- BaGa2SnO6 (P4/mmm): MS-PBEl cell volume per atom 12 Å^3/atom
- SrPd4O8 (R-3m), +3% (0001) biaxial strain: PBEsol+DMFT theoretical Eg 0.6 eV
- BaMoS4 (I41/a): LAK theoretical Eg 1.5 eV
- ScCr2AlO6 (R3): hybrid DFT (HSE06) net magnetic moment μ 0.6 μB per atom